Simulation summary

formula	space group	method	result
Ga$_3$Ti$_5$	P6$_3$/mcm, #193	r2SCAN meta-GGA	bulk modulus 126 GPa
ZnIrF6	R-3	derived from the RPA on formation and cohesion (on r²SCAN's orbitals)	RPA-calculated energy of formation per atom of fluorine -2.44 eV
Au$_2$Pt$_2$Mg$_7$	Imm2, #44	r2SCAN meta-GGA	magnetic moment per atom 0.00 μ_B/atom
wurtzite-stannite MgCu$_2$SiSe$_4$	-	r²SCANh	theoretical band-gap energy 2.06 eV